DFT results

| Formula | Symmetry | System | Method | Result |
|---|---|---|---|---|
| GaHf4N2 | P2_1/m, No. 11 | N_Ga^{×}, 28 atoms per supercell | r²SCAN+D3(BJ) | electronic density of states near the Fermi level (within about 0.4 eV) 0.289 states/eV per atom |
| AlZr3N | Cmcm, No. 63 | Ti_Zr (14-fold site), substitution level 1/18 | DFT-HSE06 | electronic density of states near the Fermi level (within about 0.4 eV) 0.432 states/eV per atom |
| Sb2AsSe2 | C2/m, No. 12 | - | DFT (LDA) | electronic density of states near the Fermi level (within about 0.4 eV) 0.101 states/eV per atom |
| Ti2Cr2CN3 | R-3m | - | MS-B86bl | electronic density of states near the Fermi level (within about 0.4 eV) 0.502 states/eV per atom; near-EF spin polarization 36.85 %; largest on-site spin moment 2.436 μ_B |
| CsCl-type RuTi | - | - | DFT-HSE06 | electronic density of states near the Fermi level (within about 0.4 eV) 0.165 states/eV per atom |
| InNb2 | I4/mmm, No. 139 | Cr_Nb, substitution level 1/18 | r²SCAN+rVV10 | electronic density of states near the Fermi level (within about 0.4 eV) 0.739 states/eV per atom |
| AlAg | P3m1, No. 156 | - | DFT (LDA) | electronic density of states near the Fermi level (within about 0.4 eV) 0.280 states/eV per atom |
| AuPd2Mn | P4/mmm, No. 123 | - | r²SCAN+rVV10 | electronic density of states near the Fermi level (within about 0.4 eV) 0.418 states/eV per atom; near-EF spin polarization -8.09 %; largest on-site spin moment 4.310 μ_B |